Simulation summary

* TiRh₅As (titanium rhodium arsenide) [P4/mmm, tetragonal], Ir incorporated on the Rh sublattice (11-fold site), 1 in 20: TM N(E) within ~0.4 eV of EF 0.781 states/eV per atom
* Cd₃MgSeSTe₂ [Cm, monoclinic]: DFT-PBEsol V/N 29.6 Å³/atom